[r²SCAN+rVV10] Sr₁₅LaBi₁₂Br₄ (strontium lanthanum bismuth bromide) (Im3̄m, cubic): minimum ħω_p over polarizations = 2.24 eV, intermediate principal plasma energy normalized to the largest = 1, solar absorption efficiency of a flat surface = 66 %, visible light transmittance of a film 200 nm thick = 6 %, plasmonic quality factor −ε_1/ε_2 at 555 nm = 0.00, power reflection coefficient at 555 nm = 16 %
[r²SCAN, from the Fermi surface] Cu₆Be₂Si₃ (copper beryllium silicide) (Ibam, orthorhombic): average plasma frequency = 4.38 eV
[DFT-r2SCAN] SrCa₃Bi₂O₂ (strontium calcium bismuth oxide) (Fmm2, orthorhombic): principal EFG component V_zz at Bi = 108.92 10²¹ V/m², bismuth quadrupole asymmetry parameter = 0.04, ν_NQR of the highest-frequency ²⁰⁹Bi line = 185.2 MHz
[DFT-r2SCAN] Mg-Ir-Al compound MgIr₈Al₇ (R3̄m, rhombohedral): atomic volume = 13.5 Å³/atom
[r²SCAN's bands fitted to HSE06's (with spin-orbit coupling)] Bi₃SbS₆ (R3̄m, rhombohedral), temperature: 900, bands: hse06, carriers: holes, doping: 19: band gap used in the calculation (HSE06 with spin-orbit coupling) = 0.43 eV
[DFT-PBEsol] In₄Se₂S₃ (P3̄m1, trigonal): compression modulus = 32 GPa
[r²SCAN+U] WMoO3 (R3c): shear elastic modulus = 44 GPa, elastic modulus = 122 GPa
[DFT-r2SCAN] strontium dithionate (SrS₂O₆) (R3̄, rhombohedral): ΔH_f = -1.82 eV per atom
[vdW-DF3-opt2] Y2BC (C2/m): ρ_calc = 4.52 g/cm^3, decomposition energy (negative if stable) = 5 meV atom⁻¹, density of states at the Fermi level = 0.45 per eV per atom
[HSE06+D3] arsenic(III) selenide (As₂Se₃) (C2/m, monoclinic): computed direct gap E_g^dir = 1.08 eV, ρ_calc = 5.76 g/cm^3, decomposition energy (negative if stable) = -32 meV atom⁻¹ [measured: As2Se3 (amorphous): density 4.61 g/cm³ (298 K); As2Se3 (phase not stated): smallest direct gap 2.2 eV (single crystal, optical absorption and photoconduction)]
[r²SCAN, from the optical spectrum] CsYAgTe₃ (cesium yttrium silver telluride) (Cmcm, orthorhombic): plasma frequency of the conduction electrons = 2.05 eV
[DD-r²SCANH with spin-orbit coupling] Ra4Ba2Hf5TiO18 (C2/m): computed VBM–CBM gap = 4.91 eV
[DFT-r2SCAN] elpasolite-type InAgCs₂F₆: compression modulus = 49 GPa
[r²SCAN+rVV10] Si₃As₄O₁₂ (R3c, rhombohedral): atomic volume = 16.3 Å³/atom
[r²SCAN+U] WIrSrKO₆ (F4̄3m, cubic): shear elastic modulus = 94 GPa, elastic modulus = 243 GPa
[HSE06, on the structure from r²SCANh, of the electrons alone, at long wavelengths] AlGa₃GeTe₄ (P1, triclinic): HSE06 refractive index = 3.055, birefringence at the HSE06 level = 0.033